Simulation summary

La₃Ni₂Cu₂Zn₄ (space group No. 71); PBEsol; net spin moment: 0.00 μB/atom
ZrTeI (space group No. 59); r2SCAN+rVV10; net spin moment: 0.00 μB/atom